{"formula": "Cu3VO6", "sg": "Cmc21", "xc": "r²SCAN+U", "spin-spiral energy gain over the lowest collinear state [meV per magnetic atom]": 0.0, "fractional lowering of the spin-twist energy by competing exchange [%]": 100, "departure from collinearity between the closest mutually rotated neighbouring moments in the spiral [degrees]": 0.00, "spin-spiral twist rate q [° per nm]": 0}
{"formula": "Zr2TiC3", "sg": "P-3m1", "case": "(10-12) surface", "xc": "DFT-r2SCAN", "γ_surf [J m-2]": 1.67}